LDA+U run on CuAuSO (R3m, #160), lattice parameters set to LaCuSO values finished: theoretical band gap = 0.00 eV